First-principles data

[r2SCAN+rVV10] RaBa₂SrCe₃ThAs₈ [#12]: computed E_gap = 0.68 eV
[r2SCAN] InN [#62]: net magnetization = 0.00 μB per atom
[r2SCAN] CaAl4As4 [P-3m1]: direction-averaged CLTE at 300 K (full QHA with r2SCAN) = 7.5 ppm/°C, fraction of the positive contribution to thermal expansion canceled by modes with negative Grüneisen parameters at 300 K (r2SCAN) = 8 %
[r2SCAN+rVV10] InAl₃As₄ [#160], (11-20) facet: γ_surf = 0.86 J m-2
[r2SCAN] Cs₆O [#139]: reflectivity difference ΔR between polarisations at λ = 633 nm = 24 points, ⟨ε2^inter⟩ (λ = 800–2500 nm) = 7.3, average C_abs/V of a small sphere in water (λ = 700–1350 nm) = 42.6 μm² per μm³, average C_abs/V of a small sphere in water (λ = 400–700 nm) = 13.9 μm² per μm³
[r2SCAN] BaTa₄O₆ [#123]: density ρ = 11.10 g/cm³, energy above the convex hull of competing phases = 18 meV per atom, cohesive energy per atom = 7.30 eV atom⁻¹, D(EF) = 0.17 per eV per atom
[r2SCAN] RbAuAl2Te4 [C2/c]: atomic volume = 38.5 Å³ per atom
[r2SCAN] YNb₅C₆ [#12]: atomic volume = 11.8 Å³ per atom
[r2SCAN] YNbB₄ [#191]: G-modulus = 221 GPa, Young's modulus = 500 GPa
[r2SCAN] CaTaB₄ [#191]: formation energy per atom = -0.59 eV atom⁻¹
[r2SCAN+U] TiTaO₄ [#113]: net magnetization = 0.00 μB per atom
[r2SCAN+rVV10 with independent particles and HSE06's gap, where absorption reaches 1 per μm] Ba₆PdTi₂O₁₁ [#71] (remark: by direct transitions alone, 0.54 eV above the indirect gap): E(α = 1 μm⁻¹) = 4.07 eV